Computed values

Task: estimate the r2SCAN+rVV10 result for zinc blende AlN with B on 16.7% of the cation sites and Gd on 16.7% of the cation sites (stress-free, one quasi-random Al32B8Gd8N48 cell).
Answer: ECN of N 2.6 and mean interatomic distance from N to its bonded neighbors 1.757 Å

Q: What does RPBE//r2SCAN+rVV10 give for the reaction GeH4(g) → GeH3* + H* (dissociative adsorption; GeH3 goes to the C atom and H to the Si atom) at two bonded surface atoms (bare Si and bare C) on 4H-SiC(11-20) slab with the remaining surface sites capped by H atoms (cell area 1.07 nm²) (remark: r2SCAN+rVV10 missed its lab check on barriers)?
A: The E_act (adsorbed reactants → TS) is 0.34 eV, the E(TS) − E(separated reactants) is 0.47 eV, the E_a (reverse) is 2.06 eV and the overall reaction barrier, taken as the largest uphill energy difference from any earlier to any later state is 0.47 eV.

Task: estimate the RPBE//rev-vdW-DF2 result for the elementary step Ir(CH2CHCH2)(CO)2* + * → Ir(CO)2* + CH2CHCH2* on Ir(100).
Answer: activation barrier relative to the adsorbed reactant 0.23 eV

Task: estimate the PBEsol on HSE06 geometries result for interstitial Ti in diamond-cubic Ge (at the measured lattice, charge +1, spin 3/2, about Td symmetry, nucleus: Ge with 4 Ge at 2.45 Å, 6.19 Å from the atom with the most spin, mean of 12 alike) (remark: the isotropic part lacks core polarization).
Answer: isotropic ⁷³Ge hyperfine constant -2.22 MHz and anisotropic ⁷³Ge hyperfine coupling constant b (A∥ = a + 2b) -0.06 MHz